DFT results

Compound, Space group, Case, Theory, Result
LaYS2, R-3m, -, SOGGA, "resistivity times mean free path, ρλ (in the basal plane) 12.67 10⁻¹⁶ Ω m²; resistivity times mean free path, ρλ (along c) 11.37 10⁻¹⁶ Ω m²"
BaZnInSn, R3m, -, r2SCAN, "resistivity times mean free path, ρλ (in the basal plane) 24.22 10⁻¹⁶ Ω m²; resistivity times mean free path, ρλ (along c) 27.83 10⁻¹⁶ Ω m²"
Nb3Au, P4/mmm, -, r2SCAN, "resistivity times mean free path, ρλ (in the basal plane) 9.414 10⁻¹⁶ Ω m²; resistivity times mean free path, ρλ (along c) 7.977 10⁻¹⁶ Ω m²"
Cu2SnSb, R-3m, in the Au2SnSb lattice, r2SCAN, "resistivity times mean free path, ρλ (in the basal plane) 8.622 10⁻¹⁶ Ω m²; resistivity times mean free path, ρλ (along c) 14.14 10⁻¹⁶ Ω m²"
RuB, P63/mmc, -, r2SCAN, "resistivity times mean free path, ρλ (in the basal plane) 9.232 10⁻¹⁶ Ω m²; resistivity times mean free path, ρλ (along c) 3.669 10⁻¹⁶ Ω m²"
Ti2Sn, I4/mmm, -, N12, "resistivity times mean free path, ρλ (in the basal plane) 19.98 10⁻¹⁶ Ω m²; resistivity times mean free path, ρλ (along c) 12.29 10⁻¹⁶ Ω m²"
ZrVAl2, I4/mmm, -, r2SCAN, "resistivity times mean free path, ρλ (in the basal plane) 13.37 10⁻¹⁶ Ω m²; resistivity times mean free path, ρλ (along c) 15.31 10⁻¹⁶ Ω m²"
CaIn2Ge2, P-3m1, -, PBEsol, "resistivity times mean free path, ρλ (in the basal plane) 43.50 10⁻¹⁶ Ω m²; resistivity times mean free path, ρλ (along c) 86.52 10⁻¹⁶ Ω m²; Poisson's ratio (Hill average) 0.267; longitudinal speed of sound in a polycrystal 3.917 km/s; transverse speed of sound in a polycrystal 2.210 km/s; elastic Debye temperature 252.2 K"
LaZrN2, R-3m, in the YZrN2 lattice, r2SCAN, "resistivity times mean free path, ρλ (in the basal plane) 13.88 10⁻¹⁶ Ω m²; resistivity times mean free path, ρλ (along c) 10.94 10⁻¹⁶ Ω m²"
HfV2CN2, I4mm, -, PBEsol, "resistivity times mean free path, ρλ (in the basal plane) 5.277 10⁻¹⁶ Ω m²; resistivity times mean free path, ρλ (along c) 54.86 10⁻¹⁶ Ω m²; Poisson's ratio (Hill average) 0.251; longitudinal speed of sound in a polycrystal 7.500 km/s; transverse speed of sound in a polycrystal 4.324 km/s; elastic Debye temperature 668.2 K"
LaAuInGe2, I-4m2, -, PBEsol, "resistivity times mean free path, ρλ (in the basal plane) 22.20 10⁻¹⁶ Ω m²; resistivity times mean free path, ρλ (along c) 13.13 10⁻¹⁶ Ω m²; Poisson's ratio (Hill average) 0.405"
MgZr3, P-6m2, -, r2SCAN, "resistivity times mean free path, ρλ (in the basal plane) 13.78 10⁻¹⁶ Ω m²; resistivity times mean free path, ρλ (along c) 24.85 10⁻¹⁶ Ω m²"
Y2ScCu3, P4/mmm, -, PBEsol, "resistivity times mean free path, ρλ (in the basal plane) 10.45 10⁻¹⁶ Ω m²; resistivity times mean free path, ρλ (along c) 13.73 10⁻¹⁶ Ω m²; Poisson's ratio (Hill average) 0.296; longitudinal speed of sound in a polycrystal 4.736 km/s; transverse speed of sound in a polycrystal 2.547 km/s; elastic Debye temperature 318.2 K"
ZrRhAg2, I4/mmm, -, r2SCAN, "resistivity times mean free path, ρλ (in the basal plane) 14.83 10⁻¹⁶ Ω m²; resistivity times mean free path, ρλ (along c) 42.65 10⁻¹⁶ Ω m²"
tetragonal TaNi3, -, -, r2SCAN, "resistivity times mean free path, ρλ (in the basal plane) 12.71 10⁻¹⁶ Ω m²; resistivity times mean free path, ρλ (along c) 14.68 10⁻¹⁶ Ω m²"
ZrTi2VGe2, P4mm, -, PBEsol, "resistivity times mean free path, ρλ (in the basal plane) 10.16 10⁻¹⁶ Ω m²; resistivity times mean free path, ρλ (along c) 20.69 10⁻¹⁶ Ω m²; Poisson's ratio (Hill average) 0.335"
Zr2Cu2GaAl, P-6m2, -, PBEsol, "resistivity times mean free path, ρλ (in the basal plane) 14.34 10⁻¹⁶ Ω m²; resistivity times mean free path, ρλ (along c) 8.897 10⁻¹⁶ Ω m²; Poisson's ratio (Hill average) 0.273; longitudinal speed of sound in a polycrystal 5.670 km/s; transverse speed of sound in a polycrystal 3.169 km/s; elastic Debye temperature 414.4 K"
fcc Ir, Fm-3m, -0.8% biaxial strain in the (111) plane, vdW-DF2, "resistivity times mean free path, ρλ (in the basal plane) 3.920 10⁻¹⁶ Ω m²; resistivity times mean free path, ρλ (along c) 3.854 10⁻¹⁶ Ω m²; energy relative to the unstrained cell 3.707 meV/atom; mean in-plane stress, positive in tension -4.745 GPa"
TiTaCu, P4/nmm, -, PBEsol, "resistivity times mean free path, ρλ (in the basal plane) 5.984 10⁻¹⁶ Ω m²; resistivity times mean free path, ρλ (along c) 18.40 10⁻¹⁶ Ω m²; Poisson's ratio (Hill average) 0.320; longitudinal speed of sound in a polycrystal 4.836 km/s; transverse speed of sound in a polycrystal 2.490 km/s; elastic Debye temperature 335.5 K"
Zr2Au3Ag, P4mm, -, PBEsol, "resistivity times mean free path, ρλ (in the basal plane) 27.75 10⁻¹⁶ Ω m²; resistivity times mean free path, ρλ (along c) 59.24 10⁻¹⁶ Ω m²; Poisson's ratio (Hill average) 0.400"
BaCuIn, P-6m2, -, r2SCAN, "resistivity times mean free path, ρλ (in the basal plane) 16.53 10⁻¹⁶ Ω m²; resistivity times mean free path, ρλ (along c) 12.84 10⁻¹⁶ Ω m²"
TiN, P63/mmc, started as wurtzite, AM05, "resistivity times mean free path, ρλ (in the basal plane) 9.490 10⁻¹⁶ Ω m²; resistivity times mean free path, ρλ (along c) 7.055 10⁻¹⁶ Ω m²; energy relative to the rocksalt structure 143.9 meV/atom"
Y2Ti2GeSi, P4mm, -, PBEsol, "resistivity times mean free path, ρλ (in the basal plane) 15.28 10⁻¹⁶ Ω m²; resistivity times mean free path, ρλ (along c) 35.33 10⁻¹⁶ Ω m²; Poisson's ratio (Hill average) 0.273; longitudinal speed of sound in a polycrystal 5.624 km/s; transverse speed of sound in a polycrystal 3.141 km/s; elastic Debye temperature 382.5 K"
ScPd2Ag, P4/mmm, on the lattice of ScPd2Cu, r2SCAN, "resistivity times mean free path, ρλ (in the basal plane) 41.41 10⁻¹⁶ Ω m²; resistivity times mean free path, ρλ (along c) 50.14 10⁻¹⁶ Ω m²"
ScCo2ZnGe2, P-3m1, -, PBEsol, "resistivity times mean free path, ρλ (in the basal plane) 10.73 10⁻¹⁶ Ω m²; resistivity times mean free path, ρλ (along c) 18.28 10⁻¹⁶ Ω m²; Poisson's ratio (Hill average) 0.304; longitudinal speed of sound in a polycrystal 5.384 km/s; transverse speed of sound in a polycrystal 2.858 km/s; elastic Debye temperature 394.4 K"
BaCaCuGa, R3m, -, PBEsol, "resistivity times mean free path, ρλ (in the basal plane) 23.92 10⁻¹⁶ Ω m²; resistivity times mean free path, ρλ (along c) 26.75 10⁻¹⁶ Ω m²"
V3TaRu2, P4/mmm, -, PBEsol, "resistivity times mean free path, ρλ (in the basal plane) 8.479 10⁻¹⁶ Ω m²; resistivity times mean free path, ρλ (along c) 8.783 10⁻¹⁶ Ω m²; Poisson's ratio (Hill average) 0.356; longitudinal speed of sound in a polycrystal 5.742 km/s; transverse speed of sound in a polycrystal 2.716 km/s; elastic Debye temperature 379.1 K"
B2 RuAl, -, -1.2% uniaxial strain parallel to [001], PBEsol, "resistivity times mean free path, ρλ (in the basal plane) 5.548 10⁻¹⁶ Ω m²; resistivity times mean free path, ρλ (along c) 5.299 10⁻¹⁶ Ω m²; energy relative to the unstrained cell 1.460 meV/atom; uniaxial stress, positive in tension -3.017 GPa"
In2GaNSb2, P3m1, -, PBEsol, "resistivity times mean free path, ρλ (in the basal plane) 46.84 10⁻¹⁶ Ω m²; resistivity times mean free path, ρλ (along c) 93.80 10⁻¹⁶ Ω m²; Poisson's ratio (Hill average) 0.331; Vickers hardness (empirical estimate) 3.208 GPa; longitudinal speed of sound in a polycrystal 3.739 km/s; transverse speed of sound in a polycrystal 1.879 km/s"
Pt2Al, I4/mmm, -, PBEsol, "resistivity times mean free path, ρλ (in the basal plane) 8.914 10⁻¹⁶ Ω m²; resistivity times mean free path, ρλ (along c) 8.453 10⁻¹⁶ Ω m²"
Mg3Pd2In, P4/mmm, -, PBEsol, "resistivity times mean free path, ρλ (in the basal plane) 10.47 10⁻¹⁶ Ω m²; resistivity times mean free path, ρλ (along c) 11.50 10⁻¹⁶ Ω m²; Poisson's ratio (Hill average) 0.400; longitudinal speed of sound in a polycrystal 3.665 km/s; transverse speed of sound in a polycrystal 1.498 km/s; elastic Debye temperature 193.8 K"
Cu, R-3m, -, r2SCAN+D3(BJ), "resistivity times mean free path, ρλ (in the basal plane) 6.689 10⁻¹⁶ Ω m²; resistivity times mean free path, ρλ (along c) 6.948 10⁻¹⁶ Ω m²"